{"compound": "TaRhO₄(110) slab", "space_group": "I4₁md", "system": "4.7-Å-thick slab", "method": "revTPSS", "electron affinity χ [eV]": 6.13}
{"compound": "orthorhombic InLiSe₂(010) slab", "system": "4.3-Å-thick slab", "method": "GGA-PBE", "electron affinity χ [eV]": 3.94}
{"compound": "PbSbS2Br", "space_group": "C2/m", "system": "(100) surface, 20.5 Å film", "method": "PBE0@PBE", "electron affinity χ [eV]": 3.74}
{"compound": "InAlAs2", "space_group": "P3m1", "system": "(11-20) surface, 10.4 Å film", "method": "MS2", "electron affinity χ [eV]": 3.88}
{"compound": "Bi₄Sb₄Se₇STe₄", "system": "ultrathin sheet", "method": "HSE06@PBE", "electron affinity χ [eV]": 4.43}
{"compound": "ZrO2", "system": "(010) film, about 10 Å thick, with S for the outermost O", "method": "HSE06@PBE", "electron affinity χ [eV]": 4.01}
{"compound": "wolframite-type WMgO₄(010) slab", "system": "17.3-Å-thick slab", "method": "GGA-PBE", "electron affinity χ [eV]": 3.52}
{"compound": "w-InN(11-20) slab", "system": "7.1-Å-thick slab", "measured": "InN (P63mc): electron affinity = 5.8 eV", "method": "PBE+D4", "electron affinity χ [eV]": 4.79}
{"compound": "Hg₂CdSe₃(11-20) slab", "space_group": "P3m1", "system": "8.7-Å-thick slab", "method": "GGA-PBE", "electron affinity χ [eV]": 4.57}
{"compound": "ordered In₀.₇₅Ga₀.₂₅Se", "space_group": "Pm", "system": "ultrathin sheet, layer number N = 1", "method": "HSEsol", "remark": "doubtful", "electron affinity χ [eV]": 4.17}
{"compound": "InSc₂N₃(10-10) slab", "space_group": "P-3m1", "system": "11.1-Å-thick slab", "method": "r²SCAN", "electron affinity χ [eV]": 3.27}
{"compound": "zincblende BP(110) slab", "space_group": "F-43m", "system": "6.4-Å-thick slab", "method": "GGA-PBEsol", "electron affinity χ [eV]": 5.23}
{"compound": "CrMoO₅S", "space_group": "Pm", "system": "ultrathin sheet, 2-layer stack", "method": "PBE+D3(BJ)", "remark": "doubtful", "electron affinity χ [eV]": 7.25}
{"compound": "chalcopyrite MgSiAs₂(110) slab", "space_group": "I-42d", "system": "6.3-Å-thick slab", "method": "GGA-PBEsol", "electron affinity χ [eV]": 4.73}
{"compound": "Sn4S5Se3", "space_group": "Cm", "system": "sheet, 2 layers", "method": "PBE+D3(BJ)", "remark": "doubtful", "electron affinity χ [eV]": 5.18}
{"compound": "ordered GaP₀.₅As₀.₅(100) slab", "space_group": "Pmn2₁", "system": "5.9-Å-thick slab", "method": "PBE+D3(BJ)", "electron affinity χ [eV]": 4.38}
{"compound": "Bi3SbSeTe5", "space_group": "Cm", "system": "(010) surface, 4.3 Å film", "method": "LDA", "electron affinity χ [eV]": 3.84}
{"compound": "Ag2ZnSiSe4", "space_group": "I-4", "system": "(100) surface, 15.0 Å film", "method": "GGA-PBE", "electron affinity χ [eV]": 4.67}
{"compound": "SnGeS₂Se₂", "space_group": "Pm", "system": "ultrathin sheet, layer number N = 1", "method": "PBE+D3(BJ)", "remark": "doubtful", "electron affinity χ [eV]": 5.36}
{"compound": "Ga₃In₃Sb₂As₄(010) slab", "space_group": "Cm", "system": "12.8-Å-thick slab", "method": "LDA", "electron affinity χ [eV]": 4.22}
{"compound": "Sb₂SeSTe", "space_group": "P2/m", "system": "ultrathin sheet, 3-layer stack", "method": "HSE06@PBE", "electron affinity χ [eV]": 4.55}
{"compound": "BiSnSbTe₄", "space_group": "R3m", "system": "ultrathin sheet, layer number N = 1", "method": "r²SCAN", "remark": "doubtful", "electron affinity χ [eV]": 4.18}
{"compound": "Al₂AsBi(11-20) slab", "space_group": "P3m1", "system": "8.6-Å-thick slab", "method": "LAK", "electron affinity χ [eV]": 3.48}
{"compound": "wurtzite ZnO", "space_group": "P63mc", "system": "(10-10) surface, 8.5 Å film", "measured": "electron affinity = 4.6 eV (single crystal, (10-10) face, sputtered and annealed, extrapolated to time zero after annealing, ARUPS)", "method": "HSE06@PBE", "electron affinity χ [eV]": 4.73}